DFT results

Within DFT-r2SCAN, CuCr$_{2}$Se$_{2}$SCl (space group P3m1, No. 156) is found to have a density of 4.73 g/cm³, an energy above competing phases of 65 meV/atom, a cohesive energy of 3.72 eV/atom and a states at Fermi level of 0.24 per eV per atom.

La$_{2}$CdBi$_{4}$ (space group I$\bar{4}$m2, No. 119) (NSP calculation) was studied in DFT-r2SCAN, where its shear modulus equals 19 GPa and its Young's modulus equals 51 GPa.

Ra$_{3}$MoO$_{6}$ (space group P$\bar{1}$, No. 2) was studied in DFT-r2SCAN, where its density equals 8.18 g/cm³, its energy above competing phases equals -1 meV/atom and its cohesive energy equals 5.38 eV/atom.

Within DFT-r2SCAN, Ti3O4 (space group I4/mmm) is found to have a density of 4.97 g/cm³, an energy above competing phases of 40 meV/atom, a cohesive energy of 6.65 eV/atom and a states at Fermi level of 0.30 per eV per atom.

Within DFT-r2SCAN, Sc$_{2}$NiAs (space group Fm$\bar{3}$m, No. 225) is found to have a net magnetic moment of 0.07 μB per atom.

Within DFT-r2SCAN, SmCuTh$_{2}$N$_{4}$ (space group P$\bar{3}$m1, No. 164) is found to have a volume of 17.4 Å³ per atom.

Within DFT-r2SCAN, LaBeH$_{5}$ (space group Imm2, No. 44) is found to have a net magnetic moment of 0.00 μB per atom.

Within DFT-r2SCAN, In4Ga2Bi3 (space group R-3m) is found to have a volume of 27.0 Å³ per atom.

Within DFT-r2SCAN, Li$_{3}$Ti$_{4}$O$_{9}$ (space group Amm2, No. 38) is found to have a density of 3.62 g/cm³, an energy above competing phases of 66 meV/atom, a cohesive energy of 6.05 eV/atom and a states at Fermi level of 0.11 per eV per atom.

Lu$_{2}$HgF$_{8}$ (space group Cmcm, No. 63) was studied in DFT-HSE06, where its theoretical band gap equals 4.12 eV.

SrSiF$_{6}$ (space group Fm$\bar{3}$m, No. 225) was studied in DFT-r2SCAN, where its formation energy equals -3.77 eV per atom.

TaOCl$_{2}$ (space group C2/m, No. 12) was studied in DFT-HSE06, where its theoretical least direct gap equals 1.91 eV.

TiNbO$_{4}$ (space group I$\bar{4}$m2, No. 119) was studied in DFT-r2SCAN, where its formation energy equals -3.02 eV per atom.

CsMn$_{4}$As$_{3}$ (space group P4/mmm, No. 123) was studied in r2SCAN+rVV10, where its volume equals 23.1 Å³ per atom.

Within r2SCAN+U, CrF$_{4}$ (space group I4$_{1}$md, No. 109) is found to have a net magnetic moment of 0.00 μB per atom.

Within DFT-PBE, AgPO3 (space group I4122) is found to have a formation energy of -1.49 eV per atom.